Crystal; Space group; System; Functional; Remark; Specific surface energy [J/m2]
CsRb₂Hf₃Ge₃TaO₁₆ (110); Cm; -; r2SCAN; -; 0.69
ReSeS (112̄); P1̄; -; r²SCAN+rVV10; -; 0.74
Fe3Rh; I4/mmm; (110) surface; r2SCAN; -; 2.47
MoB₂S₄ (0001); P3̄m1; -; r²SCAN+rVV10; -; 0.14
Mg2Ga4Sn; I4/mmm; (301) surface; r2SCAN; -; 0.65
Pb₂Bi₂SnTe₂Se₂S₂ (0001); R3̄m; -; r²SCAN+rVV10; -; 0.15
Ga3OBr5; P-1; (1-11) surface; r²SCAN+rVV10; -; 0.13
CsPrGaPS2; Cmcm; (011) surface; r²SCAN+rVV10; -; 0.51
LaZn10Al; I41/amd; (310) surface; r2SCAN; -; 1.08
intermetallic ScZr₄Os₅ (010); C2/m; -; r2SCAN; -; 2.67
aluminum phosphide AlP; P4₂/mnm; (201) slab; r2SCAN; -; 0.91
intermetallic Hf₂TiPt₃Zn₃ (170); Cmcm; -; r2SCAN; -; 1.80
lutetium copper zinc telluride LuCuZn₂Te₄; R3m; (112̄0) slab; r²SCAN+rVV10; -; 0.57
intermetallic CrNi (101); P4/mmm; -; r2SCAN; -; 2.36
Zn₄B₆O₁₃ (211); I4̄3m; -; r2SCAN; -; 1.33
intermetallic PaAu₂Sn (331); Fm3̄m; -; PBEsol; -; 1.14
calcium yttrium oxide Ca₃YO₄; C2/m; (001) slab; r2SCAN; -; 0.63
barium hafnium oxide Ba₆HfO₈; Fm3̄m; (100) slab; r2SCAN; -; 0.46
SeO₂ (110); Pna2₁; -; r²SCAN+rVV10; -; 0.25
bismuth indium telluride BiInTe; Pnma; (301) slab; r²SCAN+rVV10; perhaps lowered by a distortion; 0.49
NaAg3In4S8; R-3m; (02-21) surface; r2SCAN; perhaps lowered by a distortion; 0.48
NaNiIO₆ (101̄1); P312; treated as non-magnetic; r²SCAN+U; may be polar; 0.83
Na4GaAlTa2O10; Cc; (310) surface; r2SCAN; perhaps lowered by a distortion; 1.22
SbTeI; Pnma; (101) surface; r²SCAN+D4; -; 0.16